Calculated properties

* Y₂NiSnSe₆ (#11): r2SCAN+rVV10 magnetic moment 0.00 μB per atom
* MnFe₂NiGe₂ (#164): r2SCAN magnetic moment 1.15 μB per atom
* InGe (#216): r2SCAN magnetic moment 0.00 μB per atom
* Cr₂Se₂S (#60): r2SCAN+rVV10 magnetic moment 1.20 μB per atom
* VSnAs₂ (#4): r2SCAN+rVV10 magnetic moment 0.00 μB per atom
* SrScZrN₃ (#13): r2SCAN magnetic moment 0.00 μB per atom
* Ti₂VCoZnSi (#11): r2SCAN magnetic moment 0.00 μB per atom
* Na₉ZnFe₁₀Se₁₂S₈ (#82): r2SCAN+rVV10 magnetic moment 0.03 μB per atom
* Mo6Fe5BeB6 (Pmn21): r2SCAN magnetic moment 0.00 μB per atom
* Cd₅MnO₄(OH)₇F₂ (#156): r2SCAN+rVV10 magnetic moment 0.00 μB per atom
* Cu2O(SeO4) (P41212): r2SCAN+U+rVV10 magnetic moment 0.00 μB per atom
* K2MoCrAs2 (P-6): r2SCAN (remark: the magnetic order is undecided) magnetic moment 0.11 μB per atom
* Hf2ON2 (C2/m): HSE06 magnetic moment 0.00 μB per atom
* pyroxene-type BiGaO₃: r2SCAN+rVV10 magnetic moment 0.00 μB per atom
* NiAs-type CrTe (P63/mmc): r2SCAN+rVV10 magnetic moment 2.00 μB per atom; vs lab value: saturation moment per atom = 1.25 μB
* LiBeAs (#129): r2SCAN magnetic moment 0.00 μB per atom
* Ba₂Ta₄Se₃S₅ (#26): r2SCAN+rVV10 magnetic moment 0.00 μB per atom
* Mn2Co12P7 (P21/m): r2SCAN magnetic moment 0.60 μB per atom
* Al₂RuVO₆ (#1): r2SCAN+U (remark: the magnetic order is undecided) magnetic moment 0.00 μB per atom
* ZrNF (F-43m): r2SCAN magnetic moment 0.00 μB per atom
* Fe₅Si₂S (#166): r2SCAN magnetic moment 0.16 μB per atom
* Cu2InAlSe2S2 (P1): r2SCAN magnetic moment 0.00 μB per atom
* Ti₃MnFe₄Co₄AlSi₃ (#160): r2SCAN magnetic moment 0.38 μB per atom
* LiBa₃RuMoO₉ (#164): r2SCAN+U+rVV10 magnetic moment 0.00 μB per atom